a periodic (110) heterostructure of rutile-structured TiO2 and HfO2 (alternating 2 and 1 cation layers, zero stress, space group P-1, ideal rutile axes with a ≤ b) was studied in DFT (PBEsol) (remark: the same calculation in r2SCAN+rVV10 missed its lab check; the rutile cell can't hold a distortion that may lower it; undoped rutile TiO2 comes out much too soft), where its polar soft-mode frequency ω_SM along a equals 162 cm^-1, its frequency of the b-polarised soft phonon equals 162 cm^-1, its frequency of the soft mode polarized along c equals 75 cm^-1, its Δε_soft/ε_ion along a equals 0.50, its b-axis soft-mode contribution normalized to the b-axis ionic dielectric constant equals 0.57 and its soft-mode fraction of the ionic dielectric tensor component ε_ion,cc equals 0.19.